{"formula": "(2×1) oxygen-covered Mo(110) surface (½ ML in threefold sites)", "case": "MoO2Cl2 adsorbed, lateral cell area: 1.12 nm²", "xc": "r²SCAN+rVV10", "remark": "a bond of the adsorbed molecule is much longer than in the gas", "closest Mo···Mo contact between the adsorbed molecule and the surface [Å]": 2.63, "shortest adsorbate–surface O–Mo distance (O of the adsorbate, Mo of the surface) [Å]": 2.04, "shortest adsorbate–surface Mo–O distance (Mo of the adsorbate, O of the surface) [Å]": 2.09, "largest Mo-O bond stretch on adsorption [%]": 23, "Bader charge of the adsorbate [e]": -0.87}